tetragonal Al8Co (space group I4/mmm, No. 139) by HSE12s => average volume per atom 14.9 Å³ per atom